First-principles data

HSE06 hybrid DFT run on Ga4ZnIr [I4/mcm, no. 140] finished: density of states N(E) averaged over approximately EF ± 0.4 eV = 0.344 states/eV per atom